We ran optB88-vdW//rev-vdW-DF2 on the elementary step cyclo[CH(O)CH2CH2CHCHCH]* + O* -> cyclo[CCH(O)CH2CH2CHCH]* + OH* on the Ru(10-11) surface (remark: the same calculation in rev-vdW-DF2 missed its lab check) and found that its ETS − EIS, with the reactants adsorbed separately as the initial state is 1.29 eV. When HfCl4 adsorbed on a full inhibitor layer of aniline (bound by aniline + OH* → C6H6N* + H2O; 4.2 per nm²) on Cu2O(100) with 5.6 bridging OH per 100 Å² (model for the native oxide on copper) (1.43 nm² cell) is calculated with r²SCAN+rVV10 (remark: the adsorbed precursor has a lower state, perhaps behind a barrier), the minimum interatomic distance between Hf of the adsorbed molecule and C of the inhibitor layer is 2.94 Å, the precursor Hf height relative to the top of the undisturbed layer (highest heavy atom) is 1.9 Å and the adsorbate net charge from Bader analysis is -0.06 e. We ran r²SCAN+rVV10 on polar o-ZrO2 with 3.12% of the cations replaced by Mg and 1.56% of the O sites left vacant as compensation (clamped to the polar phase's (001) plane at -3% biaxial strain, in its own lowest orientation, one quasi-random Zr31MgO63 cell) (remark: not checked against measurements) and found that its smallest pseudocubic lattice constant is 4.907 Å, its intermediate-length cell edge in the pseudocubic setting is 5.103 Å and its longest pseudocubic axis is 5.322 Å. We ran DD-r²SCAN on an Ir_i center in β-trisilicon tetranitride in P6_3/m, #176 (net spin 0 μB at charge -1 and 1 μB at charge -2) (remark: one charge is never the lowest (negative U); such values missed their lab check) and found that its relaxation energy in charge state -1, from the equilibrium geometry of charge state -2 is 1.63 eV, its Huang–Rhys factor in charge state -1, starting from the geometry of charge state -2 is 75, its 1D effective phonon energy ħΩ, charge -1, -1/-2 CCD is 19 meV, its relaxation energy in charge state -2, from the equilibrium geometry of charge state -1 is 1.60 eV, its Huang–Rhys factor in charge state -2, starting from the geometry of charge state -1 is 73 and its 1D effective phonon energy ħΩ, charge -2, -1/-2 CCD is 19 meV. We ran optB88-vdW//r²SCAN+rVV10 on the reaction Hf(NMe2)4 → C8H23HfN4* + H* (by C-H scission; Hf(NMe2)4 = tetrakis(dimethylamido)hafnium) at a full inhibitor layer of butanethiol (bound by BuSH → C4H9S* + ½ H2; 5.4 per nm²), less one molecule per cell, on bare Pt(111) (1.67 nm² cell) (remark: not checked against measurements; an unconfirmed saddle) and found that its energy of the transition state with respect to the separated reactants is 0.77 eV, its transition-state energy relative to the adsorbed state is 1.95 eV and its increase in TS energy caused by the inhibitor, relative to the uninhibited surface, each at its best site is 3.69 eV. When a surface Hf atom (bonded to 3 O and 5 F; 2.1 Å below the adsorbate-free surface's top heavy atom) beside intact adsorbed HfCl4 on fluorinated monoclinic HfO2(-111) with a surface F density of 18.3 × 10¹⁴ cm⁻² (coverage 0.76 per nm²) is calculated with PBEsol ΔSCF on r²SCAN+rVV10 geometries (remark: its lab check passed, but had no case like this; the surface is metastable, as it has a lower form; partly dissociated, with a bond stretched by over 18%; a bond of the surface opens; less sure for a transition metal in a compound), the Hf 4f7/2 relative binding energy (substrate line set to zero) is 1.05 eV. We ran RPBE ΔSCF on r²SCAN+rVV10 geometries on a Hf atom (in Cl3Hf; bonded to 3 Cl, and to 2 Ru and Al of the surface) of reacted HfCl4 (split into Cl3Hf (on Al and Ru) and Cl (on Al and Ru)) on pristine RuAl (110) facet (coverage 1.00 per nm²) (remark: its lab check passed, but had no case like this; its calibration, in a metal, may not carry over; other products may be lower; less sure for a transition metal in a compound) and found that its Hf 4f7/2 core-level binding energy (CLBE, Fermi-level reference, aligned to one measured peak) is 15.45 eV. We ran ωB97M-V/SMD//B3LYP-D4 on aqueous acid attack by H3O⁺ on cluster-modeled In2O3 (InF2(H2O)-OIn(OH)2(H2O)) with hydrolytic In-O bond rupture (3 further explicit waters, etchant at 1 mol/L, hydrolysis) (remark: this method missed its lab check; the change with temperature is unreliable; the metal has fewer neighbors than in many solids, so may react far more easily than its film; the metal may hold too few waters; ωB97M-V's barriers on metals are below measured ones; forms with a further bridge, which can be much lower, were left out) and found that its ΔG‡(80 °C, largest rise from reactants or any earlier minimum) is 54.6 kJ mol⁻¹, its log10 of the pseudo-first-order Eyring rate constant per bond in s⁻¹ at 80 °C and 1 mol/L etchant is 4.8, its ΔG‡(160 °C, largest rise from reactants or any earlier minimum) is 56.8 kJ mol⁻¹ and its log10 of the pseudo-first-order Eyring rate constant per bond in s⁻¹ at 160 °C and 1 mol/L etchant is 6.1.